Calculated properties

## Ge(110)/IrO₂ interface
r²SCAN with HSE06 band edges results
remark: this method failed its lab check
barrier height ΦBn: 0.21 eV
barrier height ΦBp: 0.45 eV